DFT results

According to r²SCAN, C substituting for Si at the coincidence interface of B20 CoSi(001) with N-terminated TiN(111) (solute coverage 1 atom per 1.15 nm², 6:15 coincidence cell, 0° rotation, TiN strained 1.5% and -2.4%) (remark: not checked against measurements; an idealized interface, with no sites tried inside the TiN; r2SCAN probably overstates its magnetism; may not be fully relaxed; the host has moments that may be an artifact; the interface was relaxed in a higher electronic state) has an E_seg at the TiN fracture surface vs. a bulk CoSi substitutional site (negative = bound) of -1.24 eV.